Simulation summary

DFT-r2SCAN run on In5S5Br (space group Pmn2_1), for T = 300 K finished: median free path (heat carriers) = 2.5 nm, median speed (heat carriers) = 1.2 km/s, median lifetime (heat carriers) = 2.3 ps
r2SCAN with spin–orbit coupling run on BaSrMgP2 (space group Cmc2_1), electrons as charge carriers finished: highest power factor over relaxation time (300 K) = 7.6 ×10¹⁰ W/(m K² s), highest power factor over relaxation time (600 K) = 24 ×10¹⁰ W/(m K² s), highest power factor over relaxation time (900 K) = 42 ×10¹⁰ W/(m K² s)
DFT-r2SCAN run on Rb2PtH6 (space group Fm-3m) finished: strongest infrared line = 1726 cm-1, strongest infrared line's intensity = 5715 km/mol, total infrared intensity = 5980 km/mol, highest polar longitudinal frequency = 1794 cm-1
DFT-HSE06 run on VO(SeO3) (space group P21/c) finished: electronic permittivity = 3.90, refractive index = 1.97, birefringence = 0.176, reflectance below the gap = 0.107, electronic polarisability = 9.08 Å³ per formula unit